DFT results

Zr2VW (R-3m) | v2-sregTM | calculated band-gap energy 0.00 eV
Pb₂CaS₃ (P3̄m1, #164) | GLLB-SC (remark: doubtful) | conduction-band effective mass 0.29 mₑ
TiTaNb₂ (F4̄3m, #216) | PBEsol | bulk modulus K 171 GPa
Co3Zn (P-6m2) | r2SCAN | calculated band-gap energy 0.00 eV